compound & case & method & remark & result \\
\hline
gas-phase dissociation NbCl4(SMe)⁻ → NbCl4⁻ + SMe & - & ωB97M-V//ωB97X-D3(BJ) & not checked against measurements; far from the other functionals & dissociation energy (T = 0 K) 2.44 eV \\
tricarbonyl(2,3-dimethylbutadiene)ruthenium adsorbed on Si0.5Ge0.5(100)-(2×1), with one H on each dimer atom & adsorbed as the whole molecule, 0.82 per square nanometre & RPBE-D3//r²SCAN+rVV10 & not checked against measurements; one random arrangement of the alloy & adsorption energy E_ads (negative = exothermic) -0.53 eV \\
gas-phase dissociative electron attachment e⁻ + MoCp2H2 → MoCp2H⁻ + H & - & PBE0-D3(BJ)//ωB97X-D3(BJ) & not checked against measurements & thermochemical threshold at 0 K 2.14 eV \\
elementary step CH₃CH₂C(O)CHCHCHCH* + O* → CH₃CH₂C(O)CHCHCHC* + OH* on Ru(0001) & - & rev-vdW-DF2 & not checked against measurements & reaction energy relative to isolated adsorbed species, without coadsorbate interactions 0.40 eV \\
cyclo[CH(SiH3)CHCHCHCH] adsorbed on Si-terminated C49-TiSi2(021) (axes a < c < b) & - & r²SCAN+rVV10//rev-vdW-DF2 & the same calculation in rev-vdW-DF2 missed its lab check on binding energies & Gibbs adsorption energy within the harmonic approximation at 200 °C and 10 Pa -0.42 eV; Gibbs adsorption energy within the harmonic approximation at 300 °C and 10 Pa -0.08 eV; Gibbs adsorption energy within the harmonic approximation at 400 °C and 10 Pa 0.26 eV \\
6-cation-layer free-standing (0001) slab of hexagonal wurtzite AlN (P63mc) & 2×2 in-plane cell, positive termination decorated with F⁻ and negative termination with H⁺, 3 of each per 33 Å² & HSE06 on r²SCAN+rVV10 geometries & this method missed its lab check; sensitive to the arrangement of H; the k-mesh can miss a band edge & ionization energy from the bulk VBM at the positive polar surface 10.26 eV; ionisation energy I from bulk E_v at the surface with negative bound charge 4.73 eV \\
dissociation of SiBr₃I* into SiBr₃* and I* on Si-terminated hexagonal MoSi₂(101̄1) & - & optB88-vdW//rev-vdW-DF2 & the same calculation in rev-vdW-DF2 missed its lab check; the surface itself rearranges & reaction barrier measured from the adsorbed reactant 0.25 eV; E_TS relative to the gas-phase reactant -0.49 eV \\
amorphous In-Ga-Zn-O (In:Ga:Zn = 5:1:3) & O atom (bonded to 1 In, 1 Ga and 2 Zn at 1.93 to 2.11 Å), quenched structure 3, no defects & HSE06 on r²SCAN geometries & such values missed their lab check; a learned potential made the glass & ¹⁷O QCC (C_Q) 3.35 MHz \\